Computed values

formula & space group & system & method & remark & DOS within ~0.4 eV of E$_F$ [states/eV per atom] \\
\hline
Hf$_2$Nb$_2$VC$_5$ & R3m & Mo-for-vanadium substitution, 1/4 substitution & HSE12 & doubtful: the cell isn't fully relaxed & 0.193 \\
RhAu$_2$Zn$_3$ & P4/mmm & - & GGA-PBEsol & - & 0.272 \\